Calculated properties

## nickel vacancy in amorphous Ni50Ta50, mean of the per-site values
PBEsol on r²SCAN geometries results
remark: not checked against measurements; a learned potential made the glass; only 2 sites gave a value; sites were chosen for an easy hop of the host's atom
jump barrier of a neighbouring Ni atom into the vacant site: 1.49 eV